{"formula": "Li3Be2(PO4)F4", "sg": "I-4", "xc": "r²SCAN", "net magnetization [μB per atom]": 0.00}
{"formula": "TiGa5O4", "sg": "C2/m, No. 12", "xc": "r²SCAN", "formation energy from the elements [eV atom⁻¹]": -1.65}
{"formula": "Ga6Fe6Lu", "sg": "Immm, No. 71", "xc": "r²SCAN", "average volume per atom [A^3/atom]": 14.0}
{"formula": "Pd8V3Ti", "sg": "Pmmm, No. 47", "case": "double counting: fixed, bands: r2scan, kelvin: 600", "xc": "r2SCAN+DMFT at 600 K with a fixed double counting", "smaller of the magnetic-ion shares of the valence and conduction band edge states in DMFT, taken as 0 when no gap exists or a wide band sets it [%]": 0.00}
{"formula": "Ti11CrAl4", "sg": "Amm2", "xc": "r²SCAN", "calculated density [g/cm^3]": 4.31, "atomisation energy per atom [eV atom⁻¹]": 4.60, "D(EF) [per eV per atom]": 0.545}
{"formula": "Ag12GaI4", "sg": "C222", "case": "no spin", "xc": "r2SCAN+rVV10", "average volume per atom [A^3/atom]": 23.7}
{"formula": "PdMg3Tl2O8", "sg": "R-3m, No. 166", "xc": "HSE06", "calculated bandgap energy [eV]": 2.69}
{"formula": "SrSiF6·2H2O", "sg": "C2/m, No. 12", "xc": "HSE06", "calculated bandgap energy [eV]": 8.02}
{"formula": "MoZrAlS5", "sg": "Cm, No. 8", "xc": "r²SCAN", "net magnetization [μB per atom]": 0.00}
{"formula": "MoO3", "sg": "Im-3", "case": "no spin", "xc": "r2SCAN+U", "bulk modulus B0 [GPa]": 52}
{"formula": "HfSr2S3", "sg": "P6_3/mmc, No. 194", "xc": "r2SCAN+rVV10", "net magnetization [μB per atom]": 0.00}
{"formula": "CeHSe", "sg": "I41md", "xc": "r²SCAN", "formation energy from the elements [eV atom⁻¹]": -1.65}
{"formula": "Ag2InGaSe4", "sg": "I-4", "case": "(102) surface", "xc": "r2SCAN+rVV10", "surface energy γ [J m-2]": 0.50}
{"formula": "SrAl2Sb2O7", "sg": "R32", "xc": "r²SCAN", "net magnetization [μB per atom]": 0.00}
{"formula": "ZnFeIn2Ga2O7N", "sg": "Cm", "xc": "r2SCAN+U", "formation energy from the elements [eV atom⁻¹]": -1.63}
{"formula": "Fe12LaKO20", "sg": "F23, No. 196", "xc": "r2SCAN+U", "average volume per atom [A^3/atom]": 14.7}
{"formula": "ZnCo6Ta", "sg": "Fm-3m, No. 225", "case": "double counting: fixed, bands: r2scan, kelvin: 600", "xc": "r2SCAN+DMFT at 600 K with a fixed double counting", "smaller of the magnetic-ion shares of the valence and conduction band edge states in DMFT, taken as 0 when no gap exists or a wide band sets it [%]": 0.00}
{"formula": "ReHgCl6", "sg": "C2, No. 5", "xc": "r2SCAN+rVV10", "net magnetization [μB per atom]": 0.00}
{"formula": "Ga2O(CN2)2", "sg": "Cm", "xc": "r2SCAN+rVV10", "formation energy from the elements [eV atom⁻¹]": -0.39}
{"formula": "InCdNaSb2", "sg": "P2/m, No. 10", "case": "start: HSE06", "xc": "G0W0@HSE06 with spin-orbit coupling", "G0W0 class margin [eV]": 0.49, "signed inversion gap at the G0W0 level (negative when bands are inverted) [eV]": 0.49, "persistent inversion energy in the single-shot GW approximation [eV]": 0.49}
{"formula": "Hf2VMn3", "sg": "P63/mmc", "xc": "r2SCAN+rVV10", "calculated density [g/cm^3]": 10.34, "energy above the convex hull of competing phases [meV per atom]": 4, "atomisation energy per atom [eV atom⁻¹]": 4.99, "D(EF) [per eV per atom]": 0.61}
{"formula": "ordered Hg0.25Zn0.75Se0.75S0.25", "sg": "Cm, No. 8", "case": "(20-1) surface plane", "xc": "r2SCAN+rVV10", "surface energy γ [J m-2]": 0.50}
{"formula": "ZnMnCaP2", "sg": "P2_1/m, No. 11", "xc": "HSE06", "calculated bandgap energy [eV]": 1.22}
{"formula": "Zr3BN5", "sg": "P4/ncc, No. 130", "xc": "r²SCAN", "average volume per atom [A^3/atom]": 10.1}